DFT results

DFT (PBEsol) gives wurtzite MgTe (+4.5% biaxial strain in the (10-10) plane) a frequency of the lowest Γ-point optical mode (negative values denote imaginary frequencies) of 38.88 cm⁻¹ and a mean high-frequency relative permittivity of 5.649.
MACE-MPA-0 (machine-learned potential) predicts that SnSi₂Ge₃ (I4̄m2) has a frequency of the lowest Γ-point optical mode (negative values denote imaginary frequencies) of 68.20 cm⁻¹.
DFT (r2SCAN) predicts that In₃PSb₂ (I4̄m2) has a frequency of the lowest Γ-point optical mode (negative values denote imaginary frequencies) of 39.88 cm⁻¹.
DFT (PBEsol) gives delafossite GaAgO₂ (R3̄m) a frequency of the lowest Γ-point optical mode (negative values denote imaginary frequencies) of 84.19 cm⁻¹.
EAM (force field) gives TiW₄ (R3̄m) a frequency of the lowest Γ-point optical mode (negative values denote imaginary frequencies) of 136.6 cm⁻¹.
SevenNet-0+D3(BJ) (machine-learned potential) predicts that half-Heusler TiNiSn (F-43m) (+2.25% biaxial strain in the (001) plane) has a frequency of the lowest Γ-point optical mode (negative values denote imaginary frequencies) of 173.0 cm⁻¹.
DFT (PBEsol) gives LaLuO3 (P3m1) (+0.8% biaxial strain in the (0001) plane) a frequency of the lowest Γ-point optical mode (negative values denote imaginary frequencies) of 99.67 cm⁻¹.
SevenNet-0 (machine-learned potential) gives SrPbZr2O6 (Pmm2) a frequency of the lowest Γ-point optical mode (negative values denote imaginary frequencies) of -110.1 cm⁻¹.
PET-OMat-S (machine-learned potential) gives NiHfSi₂ (Pmm2) a frequency of the lowest Γ-point optical mode (negative values denote imaginary frequencies) of -48.32 cm⁻¹.
MACE-MPA-0 (machine-learned potential) predicts that marcasite-type FeP₂ (+4.5% biaxial strain in the (001) plane, other dimensions held) has a frequency of the lowest Γ-point optical mode (negative values denote imaginary frequencies) of 179.7 cm⁻¹.
DFT (PBE) gives ordered Hf₀.₅Zr₀.₅ (P6̄m2) (at 3 GPa) a frequency of the lowest Γ-point optical mode (negative values denote imaginary frequencies) of 83.60 cm⁻¹.
DFT (LDA) gives 1T-PtSe2 (P-3m1) a frequency of the lowest Γ-point optical mode (negative values denote imaginary frequencies) of 164.5 cm⁻¹.